Computed values

## non-crystalline InGaZnO₄ carrying 6.9 OH per nm² of surface, C atom (bonded to 2 H and C, and to O of the surface) of intact adsorbed C2H4, coverage 0.86 per nm²
r²SCAN+rVV10 results
remark: one small patch, and a learned potential made the glass; the surface is metastable, as it has a lower form; a bond of the surface opens
C-H bond distance: 1.09 angstrom
d(C–C): 1.53 angstrom
distance from adsorbate C to the bonded surface O atom: 1.44 angstrom
height above the topmost non-hydrogen atom of the adsorbate-free surface: 0.8 angstrom